Simulation summary

When the gas-phase reaction between TaI5 and SiCl2 yielding the insertion product Ta(SiCl2I)I4 is calculated with r²SCAN-D4//ωB97X-D3(BJ) (remark: the same calculation in ωB97M-V missed its lab check on transition metals' reaction enthalpies; the bond is only partly broken in the product), the enthalpy of reaction at 298 K is -129.8 kJ mol⁻¹.

We ran PBE0-D3(BJ)//ωB97X-D3(BJ) on the gas-phase ligand-exchange reaction WOCl4 + AlH(CH3)2 → WH(O)Cl3 + Al(CH3)2Cl (remark: not checked against measurements) and found that its enthalpy of reaction at 298 K is -94.3 kJ mol⁻¹.

When the gas-phase reaction Ni(tmeda)Cl2 → Ni(tmeda)Cl + Cl (tmeda: tetramethylethylenediamine) is calculated with CCSD(T)//PBE0-D3(BJ) (remark: not checked against measurements), the reaction enthalpy at 298 K is 342.7 kJ mol⁻¹.

We ran r²SCAN-D4//PBE0-D3(BJ) on the gas-phase reaction SiH2F2 → SiHF + HF (remark: not checked against measurements) and found that its reaction enthalpy at 298 K is 361.5 kJ mol⁻¹.

We ran optB88-vdW//PBE0-D3(BJ) on the gas-phase reaction RuOF3 → RuOF2 + F (remark: not checked against measurements; a ground state's spin is unsure) and found that its reaction enthalpy at 298 K is 341.5 kJ mol⁻¹.

When the vapor-phase oxidative addition (OA) step Mo(CO)5 + CH3OH → MoH(CH3O)(CO)5 is calculated with r²SCAN-D4//ωB97X-D3(BJ) (remark: the same calculation in ωB97M-V missed its lab check on transition metals' reaction enthalpies), the enthalpy of reaction at 298 K is 16.8 kJ mol⁻¹.

When the gas-phase reaction CH3NNH → CH3NN + H is calculated with rev-vdW-DF2//PBE0-D3(BJ) (remark: not checked against measurements), the reaction enthalpy at 298 K is 271.0 kJ mol⁻¹.

When the gas-phase reaction VI4 + NH3 → VI3(NH2) + HI is calculated with r²SCAN-D4//PBE0-D3(BJ) (remark: not checked against measurements), the reaction enthalpy at 298 K is 41.2 kJ mol⁻¹.

When the gas-phase reaction Al(iPr-amd)Cl2 → Al(CH3)Cl2 + CH3CH(CH3)NCNCH(CH3)CH3 (iPr-amd: N,N'-diisopropylacetamidinate) is calculated with CCSD(T)//PBE0-D3(BJ) (remark: not checked against measurements), the reaction enthalpy at 298 K is 287.5 kJ mol⁻¹.

We ran ωB97M(2)//PBE0-D3(BJ) on the gas-phase reaction SbEt3 + HF → SbEt2F + C2H6 (remark: not checked against measurements) and found that its reaction enthalpy at 298 K is -79.9 kJ mol⁻¹.

When the gas-phase ligand-exchange reaction NbF5 + AlCl3 → NbClF4 + AlCl2F is calculated with PW6B95-D3(BJ)//ωB97X-D3(BJ) (remark: not checked against measurements), the enthalpy of reaction at 298 K is 2.0 kJ mol⁻¹.

We ran CCSD(T)//ωB97X-D3(BJ) on the gas-phase silylation AlH(CH3)2 + SiH2Cl2 → AlH(SiHCl2)(CH3) + CH4 (remark: not checked against measurements) and found that its enthalpy of reaction at 298 K is -3.0 kJ mol⁻¹.

When the gas-phase reaction Ru(CH2CHCHCH2)(CO)3 → Ru(CO)3 + CH2CHCHCH2 is calculated with r²SCAN+rVV10//PBE0-D3(BJ) (remark: not checked against measurements), the reaction enthalpy at 298 K is 280.2 kJ mol⁻¹.

We ran PW6B95-D3(BJ)//ωB97X-D3(BJ) on the gas-phase ligand exchange Ti(N(CH3)2)3Cp + BH3 → TiH(N(CH3)2)2Cp + BH2N(CH3)2 (remark: not checked against measurements) and found that its enthalpy of reaction at 298 K is -97.5 kJ mol⁻¹.

We ran ωB97M-V//ωB97X-D3(BJ) on the gas-phase reaction between TaF5 and SiF2 yielding the insertion product Ta(SiF3)F4 (remark: this method missed its lab check on transition metals' reaction enthalpies) and found that its enthalpy of reaction at 298 K is -83.3 kJ mol⁻¹, its Gibbs free energy of reaction at 100 °C and 1 bar is -26.4 kJ mol⁻¹, its Gibbs free energy of reaction at 200 °C and 1 bar is -10.5 kJ mol⁻¹, its Gibbs free energy of reaction at 300 °C and 1 bar is 5.4 kJ mol⁻¹ and its Gibbs free energy of reaction at 400 °C and 1 bar is 21.2 kJ mol⁻¹.

We ran PW6B95-D3(BJ)//ωB97X-D3(BJ) on the abstraction reaction WCl6 + H → WCl5 + HCl in the gas phase (remark: the same calculation in ωB97M-V missed its lab check on transition metals' reaction enthalpies; strong spin-orbit coupling is left out) and found that its enthalpy of reaction at 298 K is -208.0 kJ mol⁻¹.

We ran r²SCAN-D4//PBE0-D3(BJ) on the gas-phase reaction AlH(CH3)Br → Al(CH3) + HBr (remark: the same calculation in ωB97M-V missed its lab check) and found that its reaction enthalpy at 298 K is 290.6 kJ mol⁻¹.

When the gas-phase ligand exchange SiCl4 + Al(C2H5)3 → SiCl3CH2CH3 + Al(C2H5)2Cl is calculated with CCSD(T)//ωB97X-D3(BJ) (remark: not checked against measurements), the enthalpy of reaction at 298 K is -116.5 kJ mol⁻¹.

When the gas-phase reaction Ge(iBu)Cl3 → GeHCl3 + Me2C=CH2 is calculated with ωB97M-V//PBE0-D3(BJ) (remark: not checked against measurements), the reaction enthalpy at 298 K is 123.4 kJ mol⁻¹, the Gibbs free energy of reaction at 298 K and 1 bar is 75 kJ mol⁻¹, the Gibbs free energy of reaction at 500 K and 1 bar is 39 kJ mol⁻¹ and the Gibbs free energy of reaction at 700 K and 1 bar is 3 kJ mol⁻¹.

We ran RPBE//PBE0-D3(BJ) on the gas-phase reaction Al(iPr-amd)(CH3)2 → Al(CH3CH(CH3)NC(CH2)NCH(CH3)CH3)(CH3) + CH4 (iPr-amd: N,N'-diisopropylacetamidinate) (remark: not checked against measurements) and found that its reaction enthalpy at 298 K is 114.0 kJ mol⁻¹.

When the gas-phase reaction SiF4 + H2O → SiF3(OH) + HF is calculated with PBE0-D3(BJ), the reaction enthalpy at 298 K is 27.2 kJ mol⁻¹ and the reaction entropy at 298 K and 1 bar is 17 J/(mol K).

We ran ωB97M-V//ωB97X-D3(BJ) on the gas-phase reaction between VOCl3 and HCl yielding the addition product V(OH)Cl4 (remark: not checked against measurements) and found that its enthalpy of reaction at 298 K is 101.1 kJ mol⁻¹, its Gibbs free energy of reaction at 100 °C and 1 bar is 152.9 kJ mol⁻¹, its Gibbs free energy of reaction at 200 °C and 1 bar is 166.9 kJ mol⁻¹, its Gibbs free energy of reaction at 300 °C and 1 bar is 180.9 kJ mol⁻¹ and its Gibbs free energy of reaction at 400 °C and 1 bar is 194.7 kJ mol⁻¹.

We ran CCSD(T)//ωB97X-D3(BJ) on the gas-phase reaction H2O + SiH(OSiH3)3 → H2 + Si(OH)(OSiH3)3 (second reactant: a molecular model of a hydride; surface modeled: silica) (remark: not checked against measurements) and found that its enthalpy of reaction at 298 K is -107.9 kJ mol⁻¹.

When the gas-phase reaction Hf(OtBu)4 + H2O → Hf(OH)(OtBu)3 + tBuOH is calculated with ωB97M-V//PBE0-D3(BJ) (remark: not checked against measurements), the reaction enthalpy at 298 K is 14.0 kJ mol⁻¹, the Gibbs free energy of reaction at 298 K and 1 bar is 7 kJ mol⁻¹, the Gibbs free energy of reaction at 500 K and 1 bar is 0.0 kJ mol⁻¹ and the Gibbs free energy of reaction at 700 K and 1 bar is -9 kJ mol⁻¹.

When the gas-phase protolysis MoO2Br2 + HN(CH3)2 → MoO2(N(CH3)2)Br + HBr is calculated with PBE0-D3(BJ)//ωB97X-D3(BJ) (remark: the same calculation in ωB97M-V missed its lab check on transition metals' reaction enthalpies), the enthalpy of reaction at 298 K is 13.1 kJ mol⁻¹.

When the gas-phase reaction Mg(NEtMe)2 + NH3 → Mg(NH2)(NEtMe) + HNEtMe is calculated with r²SCAN-D4//PBE0-D3(BJ) (remark: not checked against measurements), the reaction enthalpy at 298 K is 0.7 kJ mol⁻¹.

We ran CCSD(T)//PBE0-D3(BJ) on the gas-phase reaction AsH2(SH) → AsH + H2S (remark: not checked against measurements) and found that its reaction enthalpy at 298 K is 157.1 kJ mol⁻¹.

We ran PBE0-D3(BJ) on the gas-phase reaction MoOCl4 → MoCl4 + O (remark: not checked against measurements) and found that its reaction enthalpy at 298 K is 435.4 kJ mol⁻¹ and its reaction entropy at 298 K and 1 bar is 154 J/(mol K).

When the gas-phase reaction PH2(tBu) + NH3 → PH(tBu)(NH2) + H2 is calculated with PBE0-D3(BJ) (remark: not checked against measurements), the reaction enthalpy at 298 K is 22.8 kJ mol⁻¹ and the reaction entropy at 298 K and 1 bar is -29 J/(mol K).

We ran PBE0-D3(BJ)//ωB97X-D3(BJ) on the gas-phase reaction C6H5NH2 + Si(NH2)4 → NH3 + Si(NH2)3(NHC6H5) (second reactant: a molecular model of an amino group; surface modeled: silicon nitride) (remark: not checked against measurements) and found that its enthalpy of reaction at 298 K is -5.0 kJ mol⁻¹.

We ran ωB97M(2)//PBE0-D3(BJ) on the gas-phase reaction cyclo[CH2CHCHCH2CHCHCHCH] → cyclo[CHCHCHCHCHCHCHCH] + H2 (remark: not checked against measurements) and found that its reaction enthalpy at 298 K is 98.5 kJ mol⁻¹.

We ran r²SCAN-D4//PBE0-D3(BJ) on the gas-phase reaction Si(tBu)(NMe2)3 → SiH(NMe2)3 + Me2C=CH2 (remark: not checked against measurements) and found that its reaction enthalpy at 298 K is 87.0 kJ mol⁻¹.